{"formula": "C5 Hf4 Zr1", "sg": "I4/m", "case": "(100) face, 14.6 Å slab", "xc": "HISS", "density of states N(E) averaged over approximately E_F ± 0.2 eV [states/eV per atom]": 0.068}
{"formula": "Ga2 Mo1 Nb2", "sg": "P4/mbm", "case": "(100) face, 6.7 Å slab", "xc": "PBEsol+DMFT", "long-time d-shell moment in the paramagnet (maximum over sites) [μB]": 0.143, "largest instantaneous d-shell moment m_inst [μB]": 1.798, "quasiparticle mass enhancement 1/Z": 1.112}
{"formula": "O6 Pb1 Sn1 Ti2", "sg": "I4mm", "xc": "HSE06", "calculated band gap [eV]": 2.40}
{"formula": "Pt1 Se4", "sg": "P21/c", "case": "free-standing 2D crystal, N = 2 layers", "xc": "r2SCAN+D3(BJ)+SOC", "density of states N(E) averaged over approximately E_F ± 0.2 eV [states/eV per atom]": 0.287}
{"formula": "Bi1 O2 Pr2", "sg": "I4/mmm", "case": "(101) face, 3.8 Å slab", "xc": "PBEsol", "E_vac − E_F [eV]": 3.04}
{"formula": "Hf2 O6 Ti1", "sg": "P42/mnm", "xc": "HSE06", "calculated minimum direct band gap [eV]": 4.407}
{"formula": "Pb6 S5 Te1", "sg": "C2/m", "xc": "OFR2", "remark": "doubtful", "orientationally averaged effective hole mass (harmonic average) [m_e]": 0.149}
{"formula": "Ag1 Al1 Ca1 Y1", "sg": "F-43m", "case": "(110) face, 7.7 Å slab", "xc": "HSE06", "density of states N(E) averaged over approximately E_F ± 0.2 eV [states/eV per atom]": 0.541}